crystal & space group & method & calculated band-gap energy [eV] \\
\hline
BrCdCl2K & P4/mmm & r2SCANh & 2.84 \\